DFT results

| Formula | Symmetry | Case | Method | Remark | Result |
|---|---|---|---|---|---|
| zinc-blende Ge₀.₅Si₀.₅ | F4̄3m | Zn_Si center, ordered structure, -2 charge state | DFT-PBEsol | - | diagonal element of the isotropic on-site force-constant matrix of Zn 8.8 eV/Å² |
| wurtzite BeO | P63mc | Zn on Be's site, charge -2 | DFT-PBEsol | - | on-site force constant of Zn along the softest direction 10.1 eV/Å²; middle eigenvalue of the on-site force-constant matrix of Zn 10.5 eV/Å²; largest eigenvalue of the on-site force-constant matrix of Zn 17.6 eV/Å² |
| Ge-I | - | Znᵢ center, charge state q = 0 | DFT-PBEsol | from a small supercell, whose images affect the defect strongly; the host's gap nearly or wholly closes in this functional; sensitive to a small gap between the defect's levels | diagonal element of the isotropic on-site force-constant matrix of Zn 4.3 eV/Å² |
| 4H-CSi | P6₃mc | Zn_C center, 4H, C(h) site, q = -1, S = 1/2 | DFT-PBEsol | rough, as its electronic state depends on the k-points; sensitive to a small gap between the defect's levels | on-site force constant of Zn along the softest direction 16.3 eV/Å²; middle eigenvalue of the on-site force-constant matrix of Zn 21.0 eV/Å²; largest eigenvalue of the on-site force-constant matrix of Zn 21.2 eV/Å² |
| diamond cubic Si | Fd3̄m | Zn_Si center, charge state 0, 2 unpaired spins | hybrid DFT (HSE06) | rough, as its electronic state depends on the k-points | on-site force constant of Zn along the softest direction 4.8 eV/Å²; middle eigenvalue of the on-site force-constant matrix of Zn 4.8 eV/Å²; largest eigenvalue of the on-site force-constant matrix of Zn 9.7 eV/Å² |